crystal & symmetry & case & theory & remark & calculated VBM–CBM gap [eV] \\
\hline
Cd4Hg2MgZnTe8 & P1 & - & evGW0@PBEsol & - & 0.93 \\
trigonal MoZnInF6(11-20) surface & P312 & 5.5 Å thick film & HSE & - & 3.21 \\
Ti2GaGe3 & - & (010) film, about 11 Å thick (on the ordered crystal's own axes), with Nb for the outermost Ti & HSE & - & 0.00 \\
CsHgBrCl2 & P21/m & - & HSE & doubtful: it relaxed to a cell whose proportions differ from the given one's by over 8% & 3.99 \\
monoclinic RbAuSeS2(010) surface & C2/c & 12.4 Å thick film & MS0 & - & 2.28 \\
orthorhombic Cd2SeS & Cmmm & - & HSE & - & 1.92 \\
SrMgGa4 & P6/mmm & (10-10) surface, 11.8 Å film & r²SCAN & - & 0.00 \\
monoclinic Hf2RuSi2(010) surface & C2/m & 4.0 Å thick film & HSE & - & 0.00 \\
monoclinic Ba3La3As2PSe3 & Cm & - & HSE & - & 1.33 \\
cubic MgScZnIn(110) surface & F-43m & 7.2 Å thick film & HISS & - & 0.00 \\
monoclinic SrCaAuAsO6 & Cm & - & LAK & - & 2.29 \\
monoclinic Mo2STe3 & C2/m & nanosheet, N = 3 layers & GW (G₀W₀@PBEsol) & - & 0.96 \\